Simulation summary

surface reaction N(CH3)2(ads) + CH3OH(ads) → HN(CH3)2(ads) + CH3O(ads) on Mo(110)
functional: rev-vdW-DF2
remark: this method missed its lab check
E_act vs. separately adsorbed reactants: 0.44 eV

the reaction W(Cp)* + H* → W* + CpH* on W(110)
functional: r2SCAN+rVV10//rev-vdW-DF2
remark: the same calculation in rev-vdW-DF2 missed its lab check; the saddle is only one stage's, and another may be higher; DFT didn't follow the whole path
E_act vs. separately adsorbed reactants: 1.73 eV

reaction Rh(acac)(cod)* + O* → Rh(cod)* + CH3C(O)2CHC(CH3)O* on Rh(211), acac: acetylacetonate, cod: 1,5-cyclooctadiene
functional: rev-vdW-DF2
remark: this method missed its lab check; a lower path, on which other bonds change too, may exist; only an estimate, as no saddle converged
E_act vs. separately adsorbed reactants: 1.73 eV

reaction MoF5* + Si* → MoF4* + SiF* on Si-terminated hexagonal MoSi2(10-11)
functional: r2SCAN+rVV10//rev-vdW-DF2
remark: the same calculation in rev-vdW-DF2 missed its lab check; the surface itself rearranges; further bonds break past the saddle
E_act vs. separately adsorbed reactants: 1.28 eV

reaction Ru(Me-amd)2(CO)2* + O* → Ru(Me-amd)(CO)2* + CH3NC(CH3)(O)NCH3* on Ru(10-15), Me-amd: N,N'-dimethylacetamidinate
functional: r2SCAN+rVV10//rev-vdW-DF2
remark: the same calculation in rev-vdW-DF2 missed its lab check; a much lower path may exist; only an estimate, as no saddle converged; further bonds break past the saddle
E_act vs. separately adsorbed reactants: 2.74 eV

the reaction CCHCHO* + O* → CCHCO* + OH* on Ir(111)
functional: rev-vdW-DF2
remark: this method missed its lab check
E_act vs. separately adsorbed reactants: 1.91 eV

the reaction CH3CH(CH2)NC(CH3)O* + O* → CH3CH(CH)NC(CH3)O* + OH* on Co(0001)
functional: RPBE//rev-vdW-DF2
E_act vs. separately adsorbed reactants: 1.05 eV

reaction Cu(hfac)(cod)* + O* → Cu(CF3C(O)CC(CF3)O)(cod)* + OH* on Cu(111), cod: 1,5-cyclooctadiene, hfac: hexafluoroacetylacetonate
functional: rev-vdW-DF2
remark: this method missed its lab check; the barrier may be too low, as DFT didn't follow the whole path
E_act vs. separately adsorbed reactants: 0.46 eV

NH3 + F → NH2 + HF reaction with all species adsorbed on Ni/Si-terminated NiSi(111)
functional: r2SCAN+rVV10//rev-vdW-DF2
remark: the same calculation in rev-vdW-DF2 missed its lab check; the top lies below the separated reactants or products
E_act vs. separately adsorbed reactants: 1.70 eV

CH2C* + O* -> CHC* + OH* on Pt (111)
functional: r2SCAN+rVV10//rev-vdW-DF2
remark: the same calculation in rev-vdW-DF2 missed its lab check
E_act vs. separately adsorbed reactants: 1.62 eV

reaction SiN(CH3)2* + H* → HN(CH3)2* + Si* on Si-terminated C54-TiSi2(111)
functional: r2SCAN+rVV10//rev-vdW-DF2
remark: the same calculation in rev-vdW-DF2 missed its lab check; the saddle is only one stage's, and another may be higher; DFT didn't follow the whole path
E_act vs. separately adsorbed reactants: 1.15 eV

surface reaction HCl* + O* → OH* + Cl* on the Si-terminated TaSi2(10-12) surface
functional: optB88-vdW//rev-vdW-DF2
remark: the same calculation in rev-vdW-DF2 missed its lab check; the surface itself rearranges
E_act vs. separately adsorbed reactants: 0.23 eV

conversion of surface-bound Sc(C5H5)2Cl and Al(CH3)2Cl into surface-bound Sc(C5H5)2 and Al(CH3)2Cl2 on the Al3Sc(111) slab with mixed Al/Sc termination
functional: RPBE//rev-vdW-DF2
remark: the path may rise further; only an estimate, as no saddle converged; further bonds break past the saddle
E_act vs. separately adsorbed reactants: 0.92 eV

step in which adsorbed AlH(CH3)2Cl and adsorbed CoCl react to give adsorbed AlH(CH3)Cl and adsorbed Co(CH3)Cl on Al/Co-terminated CoAl(110)
functional: r2SCAN+rVV10//rev-vdW-DF2
remark: the same calculation in rev-vdW-DF2 missed its lab check; the energy of spin polarization is rev-vdW-DF2's; the program warned about an electronic state; a lower minimum lies just before the saddle; only an estimate, as no saddle converged; the slab's lower magnetic state isn't used; further bonds break past the saddle
E_act vs. separately adsorbed reactants: 0.49 eV

surface reaction WCl6(ads) + SiCl3(ads) → WCl5(ads) + SiCl4(ads) on Si-terminated tetragonal WSi2(112)
functional: RPBE//rev-vdW-DF2
remark: a lower path, on which other bonds change too, may exist; a much lower path may exist; DFT didn't follow the whole path; further bonds break past the saddle
E_act vs. separately adsorbed reactants: 3.33 eV

reaction Al(CH3)* + H* → Al* + CH4* on Al-terminated γ-TiAl(110)
functional: optB88-vdW//rev-vdW-DF2
remark: the same calculation in rev-vdW-DF2 missed its lab check
E_act vs. separately adsorbed reactants: 2.31 eV

the reaction AlH(CH3)2Br* + TiBr3* → Al(CH3)2Br* + TiHBr3* on Al-terminated Al3Ti(110)
functional: RPBE//rev-vdW-DF2
remark: the program warned about an electronic state; the path may rise further; only an estimate, as no saddle converged; further bonds break past the saddle
E_act vs. separately adsorbed reactants: 0.67 eV

NH3* + I* → NH2* + HI* on Si-terminated RhSi(011) (MnP-type, b < a < c)
functional: r2SCAN+rVV10//rev-vdW-DF2
remark: the same calculation in rev-vdW-DF2 missed its lab check
E_act vs. separately adsorbed reactants: 1.51 eV

Langmuir–Hinshelwood reaction between Al(CH3CH(CH2)CH3)2* and RhCl3* yielding Al(CH3CH(CH2)CH3)2Cl* and RhCl2* on the Al/Rh-terminated RhAl(110) slab
functional: optB88-vdW//rev-vdW-DF2
remark: the same calculation in rev-vdW-DF2 missed its lab check
E_act vs. separately adsorbed reactants: 0.65 eV

N2H4 + I → NH2NH + HI reaction with all species adsorbed on N/Ti-terminated TiN(100)
functional: RPBE//rev-vdW-DF2
remark: a lower minimum lies just before the saddle
E_act vs. separately adsorbed reactants: 1.62 eV

formation of Mo(NH2)* and HF* from Mo(NH2)F* and H* on the (001) facet of β-Mo2N terminated by both molybdenum and nitrogen
functional: RPBE//rev-vdW-DF2
remark: the saddle is only one stage's, and another may be higher; DFT didn't follow the whole path; the top lies below the separated reactants or products
E_act vs. separately adsorbed reactants: 2.02 eV

reaction of adsorbed Ta(NH2)I with adsorbed H to form adsorbed Ta(NH2) and HI on the N-terminated (10-11) surface of ε-TaN
functional: r2SCAN+rVV10//rev-vdW-DF2
remark: the same calculation in rev-vdW-DF2 missed its lab check; only an estimate, as no saddle converged; the top lies below the separated reactants or products
E_act vs. separately adsorbed reactants: 2.54 eV

elementary step MoF2(ads) + H(ads) → MoF(ads) + HF(ads) on the Si-terminated (110) surface of Mo3Si
functional: RPBE//rev-vdW-DF2
remark: the saddle is only one stage's, and another may be higher; DFT didn't follow the whole path
E_act vs. separately adsorbed reactants: 1.08 eV

the reaction AlH(CH3)2* + RuCl2(CO)3* → AlH(CH3)2Cl* + RuCl(CO)3* on Al-terminated RuAl(100)
functional: optB88-vdW//rev-vdW-DF2
remark: the same calculation in rev-vdW-DF2 missed its lab check; close to its periodic image, so may depend on the cell's size; only an estimate, as no saddle converged
E_act vs. separately adsorbed reactants: 0.17 eV